Simulation summary

| compound | space group | method | minimum optical phonon frequency ω_min at the Γ point (imaginary modes negative) [cm-1] |
|---|---|---|---|
| CoBaLiH₆ | F4̄3m, no. 216 | MACE-MPA-0 (machine-learned potential) | 111.8 |